| Formula | Symmetry | Case | Functional | Result |
|---|---|---|---|---|
| Ta₂BS₂ | No. 166 | - | r2SCAN+rVV10 | formation energy from the elements -1.07 eV atom⁻¹ |
| Ag₂CuPS₄ | No. 121 | - | the study of doping limits (r2SCAN, against HSE06's band edges) | VBM-referenced Fermi energy at the hole-doping limit -0.66 eV; depth of the n-type pinning level below the bottom of the conduction band 0.84 eV |
| La₄V₃O₁₂(PO₄) | No. 1 | hydrogen in an interstitial position (Hᵢ) | derived from HSE06, and from the study of a defect (r2SCAN, against HSE06's band edges) | ΔE_f(H⁺) for E_F at the donor level of hydrogen 1.38 eV |
| Bi₄O₇(110) surface | No. 2 | slab: large | the study of adsorption in HSE06 (starting from r2SCAN's structures) | HSE06 adsorption energy of H -1.19 eV |
| Ni₁₀Cu₂Zn₄N₃ | No. 139 | - | r2SCAN | D_calc 8.40 g cm⁻³; E_hull (compound itself excluded from the hull) 19 meV atom⁻¹; E_coh 4.07 eV atom⁻¹; Fermi-level density of states 0.35 per eV per atom |
| LuHf₂Re₆ | No. 166 | - | r2SCAN | formation energy from the elements -0.39 eV atom⁻¹ |
| Li₂Pd₂Al(001) surface | No. 139 | - | PBEsol | E_surf 0.36 J/m^2 |
| AlAs | - | hydrogen in an interstitial position (Hᵢ) | r2SCAN+rVV10 | binding energy for single-H insertion -1.93 eV; effective volume of one added hydrogen atom 1.8 Å³; net spin moment change of the simulation cell after inserting one hydrogen atom 0.60 μ_B |
| Ba₄Pm₂Cu₅TaO₁₄ | No. 127 | - | r2SCAN | shear elastic modulus 58 GPa; tensile modulus 150 GPa |
| B11C12N9 | P-6m2 | neutral N vacancy | r2SCAN | change in total supercell magnetisation on introducing a vacancy 1 μ_B |
| YPd₆Sn | No. 225 | - | r2SCAN, for its lowest face | surface energy 1.32 J/m^2; work function Φ 4.34 eV |
| KW₇N₁₂ | No. 162 | - | r2SCAN | formation energy from the elements -0.37 eV atom⁻¹ |